## BaFe2HfO6 (space group R3), -1.2% biaxial strain in the (0001) plane
PBEsol results
maximum site-projected spin moment: 3.644 Bohr magnetons
total energy per atom referenced to zero strain: 3.486 meV atom⁻¹
mean in-plane normal stress in the tension-positive convention: -3.678 GPa

## MnSbS2Br (space group C2/m), spins alternating (001) planes
r²SCAN results
maximum site-projected spin moment: 4.396 Bohr magnetons

## RbCu2CoO3 (space group Pnma)
r²SCAN results
maximum site-projected spin moment: 2.810 Bohr magnetons

## orthorhombic GdCrO3
PBE+U results
maximum site-projected spin moment: 6.840 Bohr magnetons

## Ti2Mn3O8 (space group Cmce)
PBE+U results
maximum site-projected spin moment: 4.580 Bohr magnetons

## SrCrI6O18 (space group R3)
PBE+U results
maximum site-projected spin moment: 2.170 Bohr magnetons

## SrFeCo4O7 (space group Cmc21)
PBE+U results
maximum site-projected spin moment: 4.270 Bohr magnetons

## NaV2O5 (space group Pmmn)
r²SCAN results
maximum site-projected spin moment: 0.582 Bohr magnetons